{"formula": "CaRuO4", "sg": "P-1", "xc": "r2SCAN", "enthalpy of formation [eV per atom]": -1.81}
{"formula": "MgZrAg", "sg": "P4/nmm", "xc": "r2SCAN", "enthalpy of formation [eV per atom]": -0.14}
{"formula": "Zr8O3N2", "sg": "C2/m", "xc": "r2SCAN", "enthalpy of formation [eV per atom]": -1.85}
{"formula": "Ti4MoC4N", "sg": "R-3m", "xc": "r2SCAN", "enthalpy of formation [eV per atom]": -1.00}
{"formula": "RbKSbF5", "sg": "Cmcm", "xc": "HSE06", "enthalpy of formation [eV per atom]": -2.70}
{"formula": "K2NiF4-type CaNdAlO4", "sg": "I4mm", "xc": "r2SCAN", "enthalpy of formation [eV per atom]": -3.46}
{"formula": "RbAgCd2", "sg": "R3m", "xc": "vdW-DF3-opt2", "enthalpy of formation [eV per atom]": -0.04}
{"formula": "ErCu3S3", "sg": "R-3", "xc": "r2SCAN", "enthalpy of formation [eV per atom]": -1.02}